* the reaction MoO2Cl2* → MoO2Cl* + Cl* on Si-terminated tetragonal MoSi2(112) precovered with 12.1 O per nm², 1.24 nm² cell: r2SCAN+rVV10//rev-vdW-DF2 (remark: the same calculation in rev-vdW-DF2 missed its lab check on clean surfaces' barriers; the layer has a lower arrangement that the search missed; the saddle has no imaginary mode on a rigid slab; the surface itself rearranges; the layer rearranges into a higher form than its reference, and a lower one may exist; may include a further rebuilding of the surface; DFT didn't follow the whole path) energy of the activated complex relative to the reactant in the gas phase 0.31 eV
* the reaction NH3* → NH2* + H* on Rh(111) precovered with 1.3 (Cp) per nm², 1.57 nm² cell: RPBE//rev-vdW-DF2 (remark: the clean surface's cell may differ in width) coverage-induced shift of the transition-state energy from its clean-surface value, both relative to the gas phase 0.08 eV
* monoclinic HfO2, Mg–C defect pair (Mg_Hf–C_O), charge 0, at a 3-fold site of O, C1 symmetry, local vibrational mode: the only one, mainly a stretch of O-C: RPBE at r2SCAN's lattice (remark: its lab check passed, but had no case like this) harmonic vibrational frequency 1227 cm-1
* BuPO3H2 adsorbed on W(110), with half a layer of O in threefold hollows (2×1), molecular adsorbate, areal density 0.59 nm⁻²: vdW-DF2 shortest bond length between an O atom of the adsorbate and an W atom of the surface 2.27 angstrom
* unsupported 6-cation-layer slab model of the (11-20) surface of α-Al2O3 (corundum, R-3c), indexing cell 4.8 Å × 4.8 Å × 13.0 Å, NH3 uptake of 2 per 36 Å² per side: PBEsol on r2SCAN+rVV10 geometries (remark: not checked against measurements; sensitive to the arrangement of H) magnitude of the vacuum-level offset between the two faces 0.00 eV
* gas-phase dissociation Hhfac⁺ → CF3C(O)CHC(CF2)OH + F⁺, parent molecule: hexafluoroacetylacetone (enol): ωB97M-V//ωB97X-D3(BJ) (remark: not checked against measurements) reaction energy for dissociation at 0 K 12.06 eV
* gas-phase reaction AlCl3 + H2S → AlCl2(SH) + HCl: r2SCAN-D4//PBE0-D3(BJ) (remark: not checked against measurements) ΔH_298K for the reaction 40.4 kJ/mol
* Si2H6/Si(100)-(2×1) with OH and H on opposite ends of each dimer and every OH on the same side of the row, coverage 0.85 per nm², reacted: split into SiH3 (on Si) and SiOH4 (with OH from the surface, unbound), 1 Si-Si bond opened: HSE06-D3//r2SCAN+rVV10 (remark: not checked against measurements; other products may be lower) reactive adsorption energy from the gas (negative if exothermic) -1.02 eV
* Cl_O in amorphous In-Ga-Zn-O (In:Ga:Zn = 1:4:1), on a threefold O site with Ga neighbors at 1.83, 1.92 and 2.15 Å in the pristine host, Fermi energy at the conduction band edge, with respect to ½Cl2 and ½O2: HSE06 (relaxed in HSE06) (remark: a learned potential made the glass; not checked against measurements; one site in one model; includes a lasting rearrangement of the glass) energy of formation for charge state -1 3.34 eV
* CH3NCH* → CH3NC* + H* on Al/Ir-terminated IrAl(110): harmonic transition-state theory on r2SCAN+rVV10//rev-vdW-DF2 (remark: the same calculation in rev-vdW-DF2 missed its lab check on barriers) base-10 logarithm of the forward reaction rate constant in s⁻¹ at 200 °C 3.2, base-10 logarithm of the forward reaction rate constant in s⁻¹ at 300 °C 5.0, base-10 logarithm of the forward reaction rate constant in s⁻¹ at 400 °C 6.2, lg(k_rev/s⁻¹) at 300 °C, site-normalised, unit coverages -1.2
* Ga2O3 in the amorphous phase, H atom (neighbours Ga at 1.55 Å (which has 4 O); nearest O at 2.52 and 2.56 Å) at an O vacancy holding one H (charge 0; as H on metal; the missing O was bonded to 3 Ga; nearest metals Ga at 1.2 Å, Ga at 1.8 Å, Ga at 2.5 Å, Ga at 3.1 Å and Ga at 3.2 Å): HSE06 on r2SCAN geometries (remark: not checked against measurements; a learned potential made the glass; this form is never the stable one in HSE06) Fermi contact term of the ¹H hyperfine interaction 15.1 MHz, ¹H hyperfine interaction along the principal axis of weakest coupling 12.7 MHz, A_mid(¹H) (hyperfine principal value of intermediate magnitude) 13.9 MHz, principal hyperfine parameter Aii of ¹H (largest in magnitude) 18.7 MHz
* the reaction RuCl4* + Si* → RuCl3* + SiCl* on Ru(0001): harmonic transition-state theory on optB88-vdW//rev-vdW-DF2 (remark: the same calculation in rev-vdW-DF2 missed its lab check on barriers; close to its periodic image, so may depend on the cell's size) log10 of the forward reaction rate per site in s⁻¹ at unit coverages and 200 °C 3.9, log10 of the forward reaction rate per site in s⁻¹ at unit coverages and 300 °C 5.6, log10 of the forward reaction rate per site in s⁻¹ at unit coverages and 400 °C 6.8, lg(k_rev/s⁻¹) at 300 °C, site-normalised, unit coverages 6.2